Q: What does rMS-RPBEl give for Bi4SO3Te2 [C222, #21] (remark: doubtful: it includes the strain energy of another functional's geometry)?
A: The alloy formation enthalpy from the I4/mmm parent compounds Bi2O2Te and Bi2S2Te is 86.06 meV per atom.

Q: What does DFT (PBEsol) give for Bi4S3OTe2 [C222, #21] (remark: doubtful: the cell and its end members may not have kept one structure)?
A: The alloy formation enthalpy from the I4/mmm parent compounds Bi2O2Te and Bi2S2Te is 69.32 meV per atom.